Sr3MnN3 (P63/m) by GGA-PBEsol => density of electronic states g(E) within roughly 0.4 eV on either side of the Fermi level 0.467 states/eV per atom, spin polarization near E_F 54.43 %, maximum site-projected spin moment 0.874 Bohr magnetons
Ti5VN3 (Cmmm), S substituting for N (site 4 of 4), 1 in 12 by GGA-PBEsol => density of electronic states g(E) within roughly 0.4 eV on either side of the Fermi level 0.574 states/eV per atom
monoclinic TaNb2N3 (P21/m) by r²SCAN => density of electronic states g(E) within roughly 0.4 eV on either side of the Fermi level 0.181 states/eV per atom
tetragonal LuMnRuSi2 (I-4m2) by HSE => density of electronic states g(E) within roughly 0.4 eV on either side of the Fermi level 0.283 states/eV per atom, spin polarization near E_F 4.33 %, maximum site-projected spin moment 3.598 Bohr magnetons
monoclinic HfZr2TaSe8 (C2/m), neutral Zr_i, supercell of 24 atoms by HSE06+D3(BJ) => density of electronic states g(E) within roughly 0.4 eV on either side of the Fermi level 0.249 states/eV per atom
trigonal NbWAlC (P-3m1) by HSE => density of electronic states g(E) within roughly 0.4 eV on either side of the Fermi level 0.317 states/eV per atom
orthorhombic Pd2Sn (Pnma), In_Sn, 1/8 substitution by GGA-PBEsol => density of electronic states g(E) within roughly 0.4 eV on either side of the Fermi level 0.341 states/eV per atom
cubic TiFe4Zn (F-43m), neutral Fe_Zn, supercell of 24 atoms by GGA-PBEsol (remark: doubtful) => density of electronic states g(E) within roughly 0.4 eV on either side of the Fermi level 0.846 states/eV per atom, spin polarization near E_F -4.64 %, total spin magnetic moment of the cell 25.88 Bohr magnetons, maximum site-projected spin moment 2.799 Bohr magnetons
rhombohedral Hf2Ti3Al2C3 (R3m), neutral Va_Hf (6-fold site), supercell of 40 atoms by r²SCAN => density of electronic states g(E) within roughly 0.4 eV on either side of the Fermi level 0.368 states/eV per atom
tetragonal Ti3VRu8Ni4 (I4/mmm) by HSE => density of electronic states g(E) within roughly 0.4 eV on either side of the Fermi level 0.657 states/eV per atom, highest zone-center phonon frequency of the computed cell 265.6 cm^-1, E_mix (ref. VRu2Ni and TiRu2Ni, both P4/mmm) -3.060 meV per atom
tetragonal V4GaGe (P4/mmm), Si_Ge, 1/4 substitution by GGA-PBEsol => density of electronic states g(E) within roughly 0.4 eV on either side of the Fermi level 0.782 states/eV per atom
tetragonal Ca2BiO4 (I41/amd) by GGA-PBEsol => density of electronic states g(E) within roughly 0.4 eV on either side of the Fermi level 0.346 states/eV per atom
orthorhombic TiTaNbCo9 (Amm2), neutral Va_Co (next to 8 Co, 2 Nb and 2 Ti), supercell of 24 atoms by GGA-PBEsol => density of electronic states g(E) within roughly 0.4 eV on either side of the Fermi level 1.251 states/eV per atom, spin polarization near E_F -9.16 %, total spin magnetic moment of the cell 2.461 Bohr magnetons, maximum site-projected spin moment 0.351 Bohr magnetons
La2Zn2CdGa2 (C2/m) by GGA-PBEsol => density of electronic states g(E) within roughly 0.4 eV on either side of the Fermi level 0.594 states/eV per atom, G_Hill 32.66 GPa, Young's modulus E in the Hill approximation 84.16 GPa, E_mix (ref. La2Zn3Ga2 and La2Cd3Ga2, both C2/m) -24.87 meV per atom, VRH Poisson's ratio 0.288, longitudinal wave speed c_L in a polycrystal 3.895 km s⁻¹
RuO2 (Pa-3), Ag substituting for Ru, 1 in 8 by HSE => density of electronic states g(E) within roughly 0.4 eV on either side of the Fermi level 0.323 states/eV per atom
Sr4SbP2 (I-42d), neutral Sb-on-P antisite, 28-atom cell by r²SCAN => density of electronic states g(E) within roughly 0.4 eV on either side of the Fermi level 0.729 states/eV per atom
monoclinic Ca2Pd2Ag (C2/m) by r²SCAN => density of electronic states g(E) within roughly 0.4 eV on either side of the Fermi level 0.327 states/eV per atom
orthorhombic V3WMn4 (Pmmm), neutral Mn_V (8-fold site), supercell of 32 atoms by GGA-PBEsol => density of electronic states g(E) within roughly 0.4 eV on either side of the Fermi level 0.740 states/eV per atom, spin polarization near E_F 12.71 %, total spin magnetic moment of the cell 3.111 Bohr magnetons, maximum site-projected spin moment 2.364 Bohr magnetons
Y8ZnAl2 (P-1), La substituting for Y (next to 2 Al, 10 Y and 1 Zn), 1 in 24 by HSE => density of electronic states g(E) within roughly 0.4 eV on either side of the Fermi level 0.771 states/eV per atom
hexagonal Hf6CuGa2 (P-62m) by r²SCAN => density of electronic states g(E) within roughly 0.4 eV on either side of the Fermi level 0.823 states/eV per atom
Nb4ZnAlC2 (P-6m2), P substituting for C, 1 in 8 by GGA-PBEsol => density of electronic states g(E) within roughly 0.4 eV on either side of the Fermi level 0.476 states/eV per atom
trigonal Sr3Fe2GaO9 (P-3m1), neutral Va_O (next to 2 Fe), supercell of 45 atoms by r²SCAN => density of electronic states g(E) within roughly 0.4 eV on either side of the Fermi level 0.117 states/eV per atom, spin polarization near E_F 83.69 %, total spin magnetic moment of the cell 23 Bohr magnetons, maximum site-projected spin moment 3.165 Bohr magnetons
orthorhombic HfTa2NbC4 (Pmm2), neutral Va_Ta (site 1 of 2), supercell of 32 atoms by GGA-PBEsol (remark: doubtful) => density of electronic states g(E) within roughly 0.4 eV on either side of the Fermi level 0.267 states/eV per atom
Zr3MoAl2N2 (P3m1) by DFT-LDA => density of electronic states g(E) within roughly 0.4 eV on either side of the Fermi level 0.446 states/eV per atom